First-principles data

Ge(100)-(2×1), with one Cl on each dimer atom, etch step (*Ge)GeCl3 + F(g) → *Ge• + GeCl3F(g) (F• breaking the last Ge-Ge back bond; once the site has reacted with 2 Cl2), 1.28 nm² cell by r2SCAN+rVV10 (remark: not checked against measurements; includes the strain of a crowded layer) -> adsorption energy before reaction (negative if bound) -0.62 eV, reaction energy (from the separated reactants to the separated products) -4.51 eV, reaction energy (from the separated reactants to the adsorbed products, before desorption) -4.84 eV, desorption energy of the gaseous product 0.33 eV
bare (0001) surface of α-Al₂O₃, ligand transfer O* + BF3 → O-BF2* + F*, which hands F to a top Al atom (originally bonded to 3 O), A = 1.37 nm² per surface cell by r2SCAN+rVV10 (remark: not checked against measurements) -> adsorption energy before reaction (negative if bound) -1.79 eV
(0001) surface of β-Si₃N₄ terminated by Cl (6.0 nm⁻²) and NH (6.0 nm⁻²), etch step (*N)2(*NH)SiCl + H2O(g) → (*N)2SiCl(OH)···*NH2 (H2O adding across the Si-N back bond (to *NH)), 1.50 nm² slab model by rev-vdW-DF2//r2SCAN+rVV10 (remark: not checked against measurements) -> adsorption energy before reaction (negative if bound) -0.15 eV, reaction energy (from the separated reactants to the product, at the best site found) 1.40 eV
amorphous Ta₂O₅ with an OH coverage of 4.7 nm⁻², etch step *Ta + *OH + HCl(g) → *Ta-Cl + H2O(g) (HCl turning OH into H2O), A = 1.27 nm² per surface cell by r2SCAN+rVV10 (remark: not checked against measurements; one patch of a glass that a learned potential made; the surface is metastable, as it has a lower form) -> adsorption energy before reaction (negative if bound) -0.48 eV, reaction energy (from the separated reactants to the separated products) 0.75 eV, reaction energy (from the separated reactants to the separated products, at the best site found) -0.45 eV, reaction energy (from the separated reactants to the adsorbed products, before desorption) -0.60 eV
(111)B-oriented InAs with a clean 2×2 surface, reaction H2(g) → H* + H* (dissociative adsorption) at two atoms of one trimer (bare As and bare As), lateral cell area of 1.92 nm² by rev-vdW-DF2//r2SCAN+rVV10 (remark: not checked against measurements) -> adsorption energy before reaction (negative if bound) -0.03 eV, reaction energy (from the separated reactants to the product) 0.26 eV
α-cristobalite SiO2(101) with 4.9 single silanols per nm², etch step (*NH)SiF3 + HCl(g) → *NH2 + SiClF3(g) (HCl breaking the last Si-N back bond), 1.63 nm² cell by HSE06-D3(BJ)//r2SCAN+rVV10 (remark: not checked against measurements; the reference surface relaxed to a lower form) -> adsorption energy before reaction (negative if bound) -0.41 eV, reaction energy (from the separated reactants to the separated products) 0.04 eV, reaction energy (from the separated reactants to the adsorbed products, before desorption) -0.28 eV, desorption energy of the gaseous product 0.32 eV
bare silicon (111) surface, 2×2 adatom–rest-atom reconstruction, etch step SF4(g) → F (on 1 Si) + SF3 (on 1 Si) (SF4 breaking its S-F bond), A = 1.54 nm² per surface cell by r2SCAN+rVV10 (remark: not checked against measurements) -> adsorption energy before reaction (negative if bound) -0.65 eV, reaction energy (from the separated reactants to the product) -3.87 eV
clean GaN(10-10), reaction GaCl3(g) → GaCl2* + Cl* (dissociative adsorption; GaCl2 goes to the Ga atom and Cl to the N atom) at two top atoms that face each other across a trough (bare Ga and bare N), 1.32 nm² cell by RPBE//r2SCAN+rVV10 (remark: not checked against measurements) -> adsorption energy before reaction (negative if bound) -1.78 eV
clean Si(001)-2x1, reaction SnH4(g) → SnH3* + H* (dissociative adsorption) at the two atoms of one dimer (bare Ge and bare Ge), lateral cell area of 2.36 nm² by HSE06-D3(BJ)//r2SCAN+rVV10 (remark: not checked against measurements) -> adsorption energy before reaction (negative if bound) -0.84 eV
otherwise H-terminated 4H-SiC(0001̄), reaction BH3(g) → BH2* + H* (dissociative adsorption) at two neighbouring top atoms (bare C and bare C), lateral cell area of 0.98 nm² by rev-vdW-DF2//r2SCAN+rVV10 (remark: not checked against measurements; its electronic state is in doubt) -> adsorption energy before reaction (negative if bound) -1.61 eV
bare Nb(110), etch step CF4(g) → CF (on 3 Nb) + 3 F (each on 3 Nb) (CF4 breaking its C-F bond), 1.23 nm² cell by RPBE//r2SCAN+rVV10 (remark: not checked against measurements) -> adsorption energy before reaction (negative if bound) 0.10 eV, reaction energy (from the separated reactants to the product) -5.70 eV
clean GaAs(001)(2×4)-β2, reaction H2O(g) → OH* + H* (dissociative adsorption; OH goes to the Ga atom and H to the As atom) at a threefold atom at the trench's edge and the dimer atom that it bears (bare Ga and bare As), lateral cell area of 2.55 nm² by ωB97M-V//r2SCAN+rVV10 (remark: not checked against measurements) -> adsorption energy before reaction (negative if bound) -0.87 eV, reaction energy (from the separated reactants to the product) -0.65 eV